DFT results

gas-phase reaction CH3CH(OH)CH2NCH2 → CH2CHCH2NCH2 + H2O by rev-vdW-DF2//PBE0-D3(BJ) (remark: the same calculation in ωB97M-V missed its lab check on main-group barriers) → enthalpy barrier at 298 K for one step 238.5 kJ/mol
gas-phase reaction IrHF4 → IrF3 + HF by r²SCAN-D4//PBE0-D3(BJ) (remark: not checked against measurements; the saddle lies below the separated products; spin-orbit coupling is treated only roughly; a ground state's spin is unsure) → one-step enthalpic barrier at 298 K 66.7 kJ/mol